Simulation summary

| formula | symmetry | system | method | remark | result |
|---|---|---|---|---|---|
| AuInO2 | R-3m | at 300 K | DFT-r2SCAN | - | lattice thermal conductivity (a) 21 W/(m K); lattice thermal conductivity (b) 21 W/(m K); lattice thermal conductivity (c) 36 W/(m K) |
| NiPS | No. 198 | - | DFT-r2SCAN | without LO-TO splitting | highest zone-center phonon 438 cm-1 |
| Cu2GaAlS4 | No. 82 | - | r²SCAN + SOC | - | undoped Seebeck coefficient (900 K) -713 μV/K |
| Ca2N (dicalcium nitride) | No. 166 | - | DFT-r2SCAN | - | highest phonon energy 59 meV |
| hexagonal zinc telluride | No. 186 | - | r²SCAN+rVV10 and r²SCAN | - | mean longitudinal polar phonon 26 meV |
| AgAlTe2 (silver aluminium telluride) | No. 31 | at 300 kelvin | r²SCAN+rVV10 | - | frequency below which heat is carried in 100 nm grains (50%) 50 cm-1; frequency below which heat is carried in 100 nm grains (90%) 127 cm-1 |
| marcasite-type OsP2 | Pnnm | - | DFT-r2SCAN | - | rms displacement along one axis at 298 K (Os) 0.043 Å; rms displacement along one axis at 298 K (P) 0.054 Å |
| HfV2O6 | C2/m | at 600 K | r²SCAN+U | - | frequency below which heat is carried (50%) 61 cm-1; frequency below which heat is carried (90%) 547 cm-1 |